DFT results

With one-shot HSE06 on r2SCAN+rVV10 orbitals and geometries, we obtain for a free-standing (001) slab of polar orthorhombic (Pca21) HfO2 with 6 cation layers (polar axis: c, cell area: 26 Å², H2O uptake: 3 per face per cell, face labels: as-cut polarization) (remark: not checked against measurements; the film left that phase as it relaxed, and what it became depends on the search; some molecules are loosely bound and turn easily; sensitive to the arrangement of H; the k-mesh can miss a band edge) an ionization energy I at the face with positive polarization charge of 7.07 eV, an IE of the P⁻ face of 8.35 eV, an electron affinity of the positive polar surface of 1.22 eV, an electron affinity (negative polarization face) of 2.50 eV and a calculated VBM–CBM gap (counting any surface states) of 5.85 eV.
With r2SCAN+rVV10, we obtain for an unsupported 6-cation-layer ZrO2 (001) slab cleaved from the monoclinic P21/c phase (HCl adsorbed on both faces, 1 per 27 Å² on each) (remark: the same calculation in HSE06 missed its lab check; sensitive to the arrangement of H; the k-mesh can miss a band edge) a bulk-referenced ionization potential on the side with the higher vacuum level of 7.66 eV and an ionisation potential from the bulk valence band maximum at the lower-vacuum-level face of 7.62 eV.
Calculations on a free-standing (011) film of 8 cation layers cut from polar orthorhombic (Pca21) Hf0.5Zr0.5O2 (polar axis c, Hf and Zr in alternate planes, at -1.5% biaxial strain, with 1 × (OH⁻ added on the positive face and H⁺ added on the negative face) per 36 Å² cell) with HSE06 on r2SCAN+rVV10 geometries (remark: this method missed its lab check; sensitive to the arrangement of H; the k-mesh can miss a band edge) yield a bulk-based ionization potential (IP) of the positive polar face of 8.05 eV and an ionisation energy I from bulk Ev at the surface with negative bound charge of 6.97 eV.
Calculations on a freestanding anatase (I41/amd) TiO2 (100) slab with 8 cation layers (2 adsorbed NH3 per face in a 2×1 cell (72 Å²)) with one-shot HSE06 on r2SCAN+rVV10 orbitals and geometries (remark: this method missed its lab check; sensitive to the arrangement of H; the k-mesh can miss a band edge) yield an IE from the bulk valence band edge (two-face mean) of 6.85 eV.